Calculated properties

Crystal; Case; Method; Remark; Log10 of the rate constant in s⁻¹ (200 °C); Log10 of the rate constant in s⁻¹ (300 °C); Log10 of the rate constant in s⁻¹ (400 °C)
inward diffusion of F at the stepped Ir(211) surface; the most weakly bound atom of an adsorbed layer of 5.5 F atoms/nm² (4 per cell), with the others left on the surface, from its most stable site on the surface to that up to 2.15 Å deep; BEEF-vdW + harmonic transition-state theory on rescaled rev-vdW-DF2 geometries and vibrations; "not checked against measurements; the saddle leads to a state with a displaced host atom"; -37.9; -29.2; -23.0